Simulation summary

[HSE06-D3(BJ)//r²SCAN+rVV10] otherwise clean silicon(001)-2×1, strained by +1.5% in-plane, reaction SiH2Cl* → SiHCl* + H* (decomposition of an adsorbed fragment; the group's H moves to a surface Si atom that is two bonds from its site) at the two atoms of one dimer (Si-SiH2Cl and Si-Cl), 2.44 nm² cell (remark: r2SCAN+rVV10 missed its lab check on barriers; a bare dimer is flat rather than buckled in some state; a ligand bridges two atoms, which the equation doesn't show; a spin crossing wasn't calculated; a state may be no true minimum; its electronic state is in doubt; on this stretched face a flat dimer may be lower; the reference surface relaxed to a lower form): energy barrier of the reverse step = 0.84 eV